Q: What does r2SCAN give for NaDyTi2O6 in Pmc21?
A: The maximum thickness-mode coupling k_t² for longitudinal bulk acoustic waves is 21.4 %, the maximum longitudinal piezoelectric strain coefficient is 27.8 pC/N, the largest e<sub>33</sub> over all crystal orientations is 4.98 C/m², the maximum effective transverse piezoelectric coefficient e<sub>31</sub>,f is 3.02 C/m², the maximum piezoelectric voltage constant g<sub>33</sub> is 52.7 mV m/N and the maximum piezoelectric energy-harvesting FOM (e<sub>31</sub>,f)²/(ε_0ε_r) is 17.2 GPa.

Q: What does r2SCAN give for TbScTa2O8 in P2?
A: The maximum thickness-mode coupling k_t² for longitudinal bulk acoustic waves is 6.6 %, the largest e<sub>33</sub> over all crystal orientations is 1.61 C/m², the maximum effective transverse piezoelectric coefficient e<sub>31</sub>,f is 4.12 C/m², the hydrostatic piezoelectric strain constant is 4.3 pC/N, the lowest principal piezoelectric d coefficient (E ∥ polar axis) is -7.5 pC/N and the largest squared coupling factor of the thickness-shear mode is 49.6 %.

Q: What does r2SCAN give for RbVB<sub>2</sub>O<sub>6</sub> in Pmn2<sub>1</sub>?
A: The maximum thickness-mode coupling k_t² for longitudinal bulk acoustic waves is 1.6 %, the maximum longitudinal piezoelectric strain coefficient is 2.6 pC/N, the largest e<sub>33</sub> over all crystal orientations is 0.46 C/m², the maximum effective transverse piezoelectric coefficient e<sub>31</sub>,f is 0.77 C/m², the maximum piezoelectric voltage constant g<sub>33</sub> is 26.0 mV m/N and the maximum piezoelectric energy-harvesting FOM (e<sub>31</sub>,f)²/(ε_0ε_r) is 5.9 GPa.

Q: What does r2SCAN+rVV10 give for RbTaOCl<sub>4</sub> in C2?
A: The maximum thickness-mode coupling k_t² for longitudinal bulk acoustic waves is 43.6 %, the maximum longitudinal piezoelectric strain coefficient is 30.2 pC/N, the largest e<sub>33</sub> over all crystal orientations is 2.39 C/m², the maximum effective transverse piezoelectric coefficient e<sub>31</sub>,f is 0.67 C/m², the maximum piezoelectric voltage constant g<sub>33</sub> is 194.2 mV m/N and the maximum piezoelectric energy-harvesting FOM (e<sub>31</sub>,f)²/(ε_0ε_r) is 6.0 GPa.

Task: estimate the r2SCAN result for NaMgSeCl in Pmc21.
Answer: maximum thickness-mode coupling k_t² for longitudinal bulk acoustic waves 8.4 %, maximum longitudinal piezoelectric strain coefficient 23.4 pC/N, largest e<sub>33</sub> over all crystal orientations 0.44 C/m², maximum effective transverse piezoelectric coefficient e<sub>31</sub>,f 0.46 C/m², maximum piezoelectric voltage constant g<sub>33</sub> 368.0 mV m/N and maximum piezoelectric energy-harvesting FOM (e<sub>31</sub>,f)²/(ε_0ε_r) 4.1 GPa

Task: estimate the r2SCAN+rVV10 result for Ca2MgN2 in Cmc21.
Answer: maximum thickness-mode coupling k_t² for longitudinal bulk acoustic waves 1.5 %, maximum longitudinal piezoelectric strain coefficient 5.5 pC/N, largest e<sub>33</sub> over all crystal orientations 0.55 C/m², maximum effective transverse piezoelectric coefficient e<sub>31</sub>,f 0.55 C/m², maximum piezoelectric voltage constant g<sub>33</sub> 39.0 mV m/N and maximum piezoelectric energy-harvesting FOM (e<sub>31</sub>,f)²/(ε_0ε_r) 1.9 GPa

Q: What does r2SCAN+rVV10 give for CsI<sub>2</sub>O<sub>5</sub>F in Cm?
A: The maximum thickness-mode coupling k_t² for longitudinal bulk acoustic waves is 45.2 %, the maximum longitudinal piezoelectric strain coefficient is 52.7 pC/N, the largest e<sub>33</sub> over all crystal orientations is 2.07 C/m², the maximum effective transverse piezoelectric coefficient e<sub>31</sub>,f is 0.86 C/m², the maximum piezoelectric voltage constant g<sub>33</sub> is 516.8 mV m/N and the maximum piezoelectric energy-harvesting FOM (e<sub>31</sub>,f)²/(ε_0ε_r) is 6.3 GPa.

Q: What does r2SCAN give for Li2PbSiO4 in Pmn21?
A: The maximum thickness-mode coupling k_t² for longitudinal bulk acoustic waves is 4.6 %, the maximum longitudinal piezoelectric strain coefficient is 5.1 pC/N, the largest e<sub>33</sub> over all crystal orientations is 0.84 C/m², the maximum effective transverse piezoelectric coefficient e<sub>31</sub>,f is 0.33 C/m², the maximum piezoelectric voltage constant g<sub>33</sub> is 47.0 mV m/N and the maximum piezoelectric energy-harvesting FOM (e<sub>31</sub>,f)²/(ε_0ε_r) is 0.9 GPa.